DFT results

Calculations on the surface dissociation step HfHNCl* + * → HfHN* + Cl* on Hf/N-terminated HfN(100) with rev-vdW-DF2 (remark: the program warned about an electronic state) yield a Hf-Cl distance in the transition state (breaking bond) of 4.05 Å, a magnitude of the transition state's imaginary frequency (rigid slab) of 29 cm-1, a net Bader charge on the adsorbate in the transition state of -1.28 e and a zero-point correction to the forward barrier of -0.01 eV.